DFT results

According to GGA-PBEsol, copper(I) tetrathiophosphate (P-43m, No. 215) has a ΔEf of -0.30 eV atom⁻¹.
At the DFT-LDA level, LiNbPtHg (F-43m, No. 216) shows a ΔEf of -0.44 eV atom⁻¹.
At the PET-OMat-S (machine-learned potential) level, Ta3CuZn2 (P4/mmm, No. 123) shows a ΔEf of 0.05 eV atom⁻¹.
At the DFT-LDA level, Ge2BiSbSe5 (R3m, No. 160) shows a ΔEf of -0.22 eV atom⁻¹.
At the HSE06 hybrid DFT level, AgCuCdGeSe2S2 (C2, No. 5) shows a ΔEf of -0.46 eV atom⁻¹.
At the SCAN level, YNiHgSi2 (I-4m2, No. 119) shows a ΔEf of -0.45 eV atom⁻¹.
According to MS-B86bl, NaInSnF6 (P312, No. 149) has a ΔEf of -2.29 eV atom⁻¹.
According to r²SCAN+SOC, AlPt2Si2 (C2/m, No. 12) has a ΔEf of -0.54 eV atom⁻¹.
According to r2SCAN meta-GGA, PtCuPSe2 (Cmc21, No. 36) has a ΔEf of -0.44 eV atom⁻¹.
At the PET-OMat-S (machine-learned potential) level, Sc2Ni2Sn (Immm, No. 71) shows a ΔEf of -0.58 eV atom⁻¹.
At the AM05 level, K3CuC4N4 (R3c) shows a ΔEf of -0.23 eV atom⁻¹.
According to optB86b-vdW, Sr5Mg (P-6m2, No. 187) (remark: doubtful: it includes the strain energy of another functional's geometry) has a ΔEf of 0.05 eV atom⁻¹.
According to rev-vdW-DF2, Ge2PtS2Te (P3m1, No. 156) has a ΔEf of -0.18 eV atom⁻¹.
At the r²SCAN-L level, CaIrAl4Si2 (P4/mmm, No. 123) shows a ΔEf of -0.56 eV atom⁻¹.
According to GGA-PBEsol, NbSi (Cmcm, No. 63) has a ΔEf of -0.65 eV atom⁻¹.
According to GGA-PBEsol, HfPt2O6 (P-31m, No. 162) has a ΔEf of -1.55 eV atom⁻¹.
According to optB88-vdW, K2Au2Se3S (Amm2, No. 38) (remark: doubtful: it includes the strain energy of another functional's geometry) has a ΔEf of -0.64 eV atom⁻¹.
At the r2SCAN meta-GGA level, CaLaInSn (F-43m, No. 216) shows a ΔEf of -0.66 eV atom⁻¹.
At the PET-MAD-S 1.6 (machine-learned potential) level, Cu6SnWSe4S4 (Imm2) shows a ΔEf of -0.44 eV atom⁻¹.
According to r2SCAN meta-GGA, MgHg2ZnS4 (R3m) has a ΔEf of -0.75 eV atom⁻¹.
At the r²SCAN+rVV10 level, NbWSe2Te2 (P3m1, No. 156) shows a ΔEf of -0.52 eV atom⁻¹.
At the GGA-PBEsol level, V6CO2 (P-31m, No. 162) shows a ΔEf of -1.11 eV atom⁻¹.
According to GGA-PBEsol, MgHg3Se3Te (Pmm2, No. 25) has a ΔEf of -0.43 eV atom⁻¹.
According to r²SCAN+rVV10, magnesium scandium selenide (R-3m, No. 166) has a ΔEf of -1.58 eV atom⁻¹.
At the optB86b-vdW level, Zn6Ag2B (Fm-3m, No. 225) shows a ΔEf of 0.19 eV atom⁻¹.
According to AM05, In5PSb4 (I-4) has a ΔEf of -0.11 eV atom⁻¹.
At the r2SCAN meta-GGA level, TiPdCuIn (F-43m) shows a ΔEf of -0.41 eV atom⁻¹.
At the GGA-PBEsol level, Fr4K2I5Br (C2/m, No. 12) shows a ΔEf of -1.65 eV atom⁻¹.
According to r²SCAN+rVV10, Hg4MgSe4Te (Imm2) has a ΔEf of -0.41 eV atom⁻¹.
At the HSE06+D3(BJ) level, Zr2SiAsTe2 (P-4m2) shows a ΔEf of -1.08 eV atom⁻¹.
According to mBEEF, W2S3Se (Imm2) (remark: doubtful: it includes the strain energy of another functional's geometry) has a ΔEf of -0.45 eV atom⁻¹.
According to r2SCAN meta-GGA, strontium scandate (C2/m, No. 12) (remark: doubtful: it includes the strain energy of another functional's geometry) has a ΔEf of -3.46 eV atom⁻¹.